Q: What does LAK ΔSCF on r2SCAN geometries give for a Ga atom (with a share of the trapped electrons; neighbours O at 1.88, 1.91 and 1.93 Å; nearest metal Ga at 2.67 Å; 1.6 Å from the defect) at an O vacancy (charge 0; the missing O was bonded to 2 Ga and 1 Zn; nearest metals Ga at 1.6 Å, Ga at 1.7 Å, Zn at 2.6 Å, Ga at 3.3 Å and Zn at 3.5 Å) in underdense amorphous InGaZnO4 of density 5.24 g/cm³ (remark: not checked against measurements; a learned potential made the glass)?
A: The core-level Ga 2p binding-energy shift (relative to its element's mean in the defect-free film) is -0.01 eV.